Simulation summary

- copper chromium disulfide (CuCrS2) (space group R3m), (11-20) slab, CuCrS2-terminated, with CuCrS2 beneath, from the bulk band edges: DFT (r2SCAN) conduction band minimum below the vacuum level 4.53 eV
- Pb2NbO2(SeO3)2Cl (space group P21), S-for-Cl substitution (S_Cl): r²SCAN with HSE06 band edges (remark: further charges may be stable) no. of unpaired electrons for defect charge +3 2, no. of unpaired electrons for defect charge 0 1, no. of unpaired electrons for defect charge -1 0.00
- Sc4Pd3Cu(001) surface (space group P4/mmm), Sc-terminated, with Pd, Sc, Pd, Sc and Cu beneath and, on the other side, Pd-terminated, with Sc and Cu beneath: DFT (r2SCAN) average surface formation energy 1.65 J m-2, average of the principal surface stresses (mean of both faces, tension positive) 0.7 N/m
- rhombohedral LaAlO3 (space group R-3c), vacancy of La next to a vacancy of O: DFT (r2SCAN) trap level E_t − E_v (2+/+) -0.15 eV, trap level E_t − E_v (+/0) -0.04 eV, trap level E_t − E_v (0/−) 0.09 eV, trap level E_t − E_v (−/2−) 3.38 eV, trap level E_t − E_v (2−/3−) 3.78 eV
- YbPb(100) surface (space group P4/mmm), terminated by a half-occupied layer of Pb, with Yb beneath: DFT (r2SCAN) direction-averaged surface stress (tensile positive) 0.0 N/m
- ordered AgInSe1.5S0.5 (space group C2), Cr-for-In substitution (Cr_In), at the chemical potential limit most favorable to the defect: r²SCAN+rVV10 with HSE06 band edges ΔE_f(q = +2) with the Fermi energy at the VBM 1.64 eV, ΔE_f(q = +1) with the Fermi energy at the VBM 1.09 eV, ΔE_f(q = 0) with the Fermi energy at the VBM 1.58 eV, ΔE_f(q = -1) with the Fermi energy at the VBM 2.87 eV, ΔE_f(q = -2) with the Fermi energy at the VBM 4.86 eV
- rock-salt lanthanum phosphide, interstitial La (La_i): r²SCAN+rVV10 with HSE06 band edges (remark: further charges may be stable) trap level E_t − E_v (3+/2+) 0.12 eV, trap depth E_c − E_t (3+/2+) 0.01 eV, trap level E_t − E_v (2+/+) 0.12 eV, trap depth E_c − E_t (2+/+) 0.00 eV, trap level E_t − E_v (+/0) 0.12 eV, trap depth E_c − E_t (+/0) 0.00 eV
- K2MgCl4(101) surface (space group I4/mmm), terminated by a half-occupied layer of Cl, with K beneath, from the bulk band edges: r²SCAN+rVV10 conduction band minimum below the vacuum level 1.21 eV
- TlSnBr2F (space group P21/m): r²SCAN+rVV10 computed 1L band gap 3.08 eV, computed minimum direct band gap of the monolayer 3.31 eV, computed single-layer band gap including spin-orbit interaction 2.96 eV
- Sr2SeCl2 (space group R-3m): r²SCAN+rVV10 single-layer electron affinity 2.67 eV, vertical distance between the top and bottom atoms of a layer 6.41 Å, relaxation strain of the exfoliated layer -0.1 %, interlayer distance in the bulk crystal 9.18 Å, shortest interlayer contact 3.79 Å
- ordered Cd0.2Zn0.8Te0.8Se0.2 (space group Imm2), Se vacancy (V_Se): r²SCAN+rVV10 with HSE06 band edges trap level E_t − E_v (2+/0) 0.46 eV, trap depth E_c − E_t (2+/0) 1.57 eV, trap level E_t − E_v (0/−) 1.63 eV, trap depth E_c − E_t (0/−) 0.40 eV, trap level E_t − E_v (−/2−) 1.65 eV, trap depth E_c − E_t (−/2−) 0.38 eV
- 4H-SiC (space group P63mc), Sc on Si's site next to interstitial H: hybrid DFT (HSE06) (remark: shallow levels aren't counted) most positive stable charge state 0 e, lower limit of the stable charge-state range -2 e
- Ge(TeO3)2 (space group P21/c), N on O's site, site 4e at 0.29 0.15 0.99: hybrid DFT (HSE06) trap level E_t − E_v (3+/2+) 1.31 eV, trap depth E_c − E_t (3+/2+) 4.07 eV, trap level E_t − E_v (0/−) 2.07 eV, trap depth E_c − E_t (0/−) 3.30 eV
- Na2Zn2O3(10-2) surface (space group P21/c), Na-terminated, with Zn beneath: DFT (r2SCAN) direction-averaged surface stress (tensile positive) 0.4 N/m
- magnesium oxide (MgO), Li–Sc defect pair (Li_Mg–Sc_Mg): hybrid DFT (HSE06) (remark: at or just beyond a band edge in HSE06) trap level E_t − E_v (0/−) 6.72 eV, trap depth E_c − E_t (0/−) -0.18 eV
- ErIrSi (space group Pnma), (100) surface, ending in Ir over Si and, on the other side, ending in 2 Er over Ir: DFT (r2SCAN) average surface formation energy 1.95 J m-2, average of the principal surface stresses (mean of both faces, tension positive) 2.4 N/m
- C, Si migration by the interstitial mechanism, diamond-cubic, charge 0, unpaired electrons: 2: RPA+ on HSE06's orbitals (remark: If the spin changes on the way, to 0 unpaired electrons, the barrier in r2SCAN could be as low as 4.75 eV; If the spin changes on the way, to 0 unpaired electrons, the barrier in HSE06 could be as low as 4.83 eV, or lower if opposite spins part; The program warned of lost_moment) migration energy E_m for 3D transport 6.92 eV
- Ca2CuO2Br2 (space group I4/mmm): r²SCAN+rVV10 vertical distance between the top and bottom atoms of a layer 5.96 Å, relaxation strain of the exfoliated layer -0.3 %, interlayer distance in the bulk crystal 8.60 Å, shortest interlayer contact 3.83 Å
- Al2Se3 (space group Cc), interstitial Al: r²SCAN+rVV10 with HSE06 band edges no. of unpaired electrons for defect charge +3 0.00, no. of unpaired electrons for defect charge +1 0.00, no. of unpaired electrons for defect charge 0 1, no. of unpaired electrons for defect charge -1 0.00
- C6H3Cl2OTl (space group P21/c), N on O's site, in equilibrium with the phases into which the crystal would decompose: r²SCAN+rVV10 with HSE06 band edges (remark: further charges may be stable) formation energy with the Fermi level at midgap 2.44 eV
- BaAu2SnS4 (space group C2221), Sn vacancy (V_Sn), at the chemical potential limit most favorable to the defect: r²SCAN+rVV10 with HSE06 band edges ΔE_f(q = 0) with the Fermi energy at the VBM 1.82 eV, ΔE_f(q = -2) with the Fermi energy at the VBM 3.36 eV, ΔE_f(q = -4) with the Fermi energy at the VBM 6.12 eV
- wurtzite GaN (space group P63mc), C on Ga's site next to P on N's site: hybrid DFT (HSE06) (remark: C_Ga–P_N(+1) can rearrange into a lower defect; C_Ga–P_N can rearrange into a lower defect) pair binding energy (E_F at midgap, positive = bound) 1.63 eV, pair binding energy (E_F at the CBM, positive = bound) 1.63 eV, pair binding energy (neutral defects, positive = bound) 1.63 eV
- GdCd2(10-11) surface (space group P6/mmm), Cd-terminated, with Gd beneath: DFT (r2SCAN) γ_surf 0.89 J m-2
- 2H-WSe2 (space group P63/mmc), Re on W's site, in the growth that favours it most: r²SCAN+rVV10 with HSE06 band edges ΔE_f(q = +1) with the Fermi energy at the VBM -0.01 eV, ΔE_f(q = 0) with the Fermi energy at the VBM 1.06 eV, ΔE_f(q = -1) with the Fermi energy at the VBM 2.45 eV
- LaAgOTe (space group P4/nmm), F-for-Te substitution (F_Te): r²SCAN with HSE06 band edges (remark: further charges may be stable) zero-phonon line energy E_ZPL for capture of an electron by the defect with charge 0 1.55 eV, reorganization energy for electron capture by the q = 0 defect 0.41 eV, mean energy of the phonons coupled to electron capture by a center of charge 0 15 meV, lower bound on the Huang–Rhys factor S for electron capture in charge state 0 26.9, classical nonradiative multiphonon (NMP) barrier for electron capture in charge state 0 0.78 eV, PL peak position for radiative electron capture by the 0 charge state 1.14 eV
- La4N2S3(100) surface (space group Pnnm), terminated by a half-occupied layer of S, with N beneath, from the bulk band edges: hybrid DFT (HSE06) ionization potential 5.07 eV
- BaY4Si5O17(010) surface (space group P21/m), terminated by a half-occupied layer of O, with O and Y beneath, from the bulk band edges: DFT (r2SCAN) ionization potential 7.17 eV
- La2RuIr3P4 (space group P-4m2), (001) surface, ending in half a plane of La over Ir: DFT (r2SCAN) electron work function 1.93 eV
- bixbyite indium oxide, C–Zr defect pair (C_O–Zr_In): hybrid DFT (HSE06) (remark: C_O–Zr_In(+7) may not be converged; C_O(+6) may not be converged) pair binding energy (Fermi level at the host's own trapped hole's level, positive = bound) -2.27 eV
- D03 Ta3W(110) surface, Ta3W-terminated, with Ta3W beneath: DFT (r2SCAN) γ_surf 2.79 J m-2
- Sc2GaGe(001) surface (space group Amm2), Sc-terminated, with Ge beneath: DFT (r2SCAN) electron work function 2.85 eV
- Sr3CaIr2O9 (space group P21/c), (100) surface, ending in Ca over O and Sr: DFT (r2SCAN) electron work function 1.89 eV